formula  space group  theory  result
Ga2MgZn  Cmcm  r2SCAN  mean Bader basin volume V_Bader of Mg 7.1 Å^3; mean Bader basin volume V_Bader of Zn 18.3 Å^3; mean Bader basin volume V_Bader of Ga 22.4 Å^3
K2CaHgF6  P21/c  r2SCAN  Ca quadrupolar coupling constant CQ (absolute value) 0.395 MHz; highest-frequency Ca NQR line 0.080 MHz
YbMgPd  Pnma  r2SCAN  calculated Eg (with SOC) 0.00 eV
Hf2ZnAl2  C2/m  r2SCAN  EFG tensor eigenvalue Vzz for Zn 3.29 ×10²¹ V/m²; η of the EFG at Zn 0.29; Zn quadrupolar coupling constant CQ (absolute value) 9.71 MHz; highest-frequency Zn NQR line 2.87 MHz